Simulation summary

Compound	Case	Theory	Remark	Work function of the uncoated surface [eV]
bare Cu(110) surface	ordered monolayer of the carboxylic acid C9H18O2 (R-COOH → RCOO* + ½ H2, R = octyl), surface density 3.72 molecules per nm², 1 in each cell	rev-vdW-DF2	not checked against measurements	4.73